Computed values

crystal	space group	case	theory	remark	result
hexagonal AlNb2	P63/mmc, #194	(11-20)-oriented surface, t_film = 7.0 Å	SevenNet-0 (machine-learned potential)	-	surface energy 2.09 J/m^2
Au3AgIn	P3m1	-	PET-MAD-S 1.6 (machine-learned potential)	-	average volume per atom 20.6 Å³ per atom
CuPt-ordered InGaP2	R3m	(11-20) surface, 4.1 Å film	PBEsol+D3(BJ)	-	ionization potential (IP) 5.58 eV
InGaSeTe	R3m	sheet, 1 layer	PBE+D3(BJ)	-	electron band mass 0.15 m_e
trigonal HfTa2C3	P-3m1, #164	substitutional Mn on the Ta site (Mn(Ta)), 1-in-8 replacement	revTPSS	doubtful: it includes the strain energy of another functional's geometry	substitution energy E_sub 2.85 eV
B2 SrCd	-	substitutional K on the Sr site (K(Sr)), 1-in-16 replacement	optB88-vdW	doubtful: it includes the strain energy of another functional's geometry	substitution energy E_sub 0.81 eV
WGeSi	-	(110) film, about 9 Å thick, with Sn for the outermost Ge	DFT-PBEsol	-	DOS within ~0.2 eV of EF 0.714 states/eV per atom
CoFe	-	(100) film, about 8 Å thick, with Pt for the outermost Fe	DFT-r2SCAN	-	net magnetization 2.01 μB/atom